| compound | symmetry | method | energy separation between the two highest valence bands [eV] |
|---|---|---|---|
| monoclinic Bi2Sr6SbP | P21/c | r2SCAN+rVV10 | 0.00 |